DFT results

| compound | symmetry | system | theory | remark | result |
|---|---|---|---|---|---|
| Mo | Im-3m | Rh on Mo's site | GGA-PBEsol | this method missed its lab check | isotropic principal value of the elastic dipole (positive if it expands the crystal) -2.8 eV |
| cubic C | Fd-3m | Sb substitutional (Sb_C), lowest-energy structure taken separately for each charge | HSE06 | - | isotropic principal value of the elastic dipole (positive if it expands the crystal) (charge +1, Fermi level at the valence band top) 48.9 eV |
| MgO | - | Ge replacing Mg (Ge_Mg), lowest-energy structure taken separately for each charge | HSE06 | not checked against measurements | isotropic principal value of the elastic dipole (positive if it expands the crystal) (charge 0) 9.9 eV |
| Ni | - | Ru substitutional (Ru_Ni) | GGA-PBEsol | the same calculation in RPBE missed its lab check | isotropic principal value of the elastic dipole (positive if it expands the crystal) 5.7 eV |
| Al | - | N interstitial (Nᵢ), in the lowest-lying minimum on its diffusion path | RPBE | the same calculation in PBEsol missed its lab check | isotropic principal value of the elastic dipole (positive if it expands the crystal) 5.1 eV |
| B2 RuAl | Pm-3m | Ta replacing Ru (Ta_Ru) | r²SCAN | not checked against measurements | isotropic principal value of the elastic dipole (positive if it expands the crystal) 9.9 eV |
| InP | - | Li replacing In (Li_In), lowest-energy structure taken separately for each charge | r²SCAN | - | isotropic principal value of the elastic dipole (positive if it expands the crystal) (charge -2, Fermi level at the valence band top) -3.6 eV |
| Rh | Fm-3m | Al on Rh's site | GGA-PBEsol | this method missed its lab check | isotropic principal value of the elastic dipole (positive if it expands the crystal) 0.0 eV |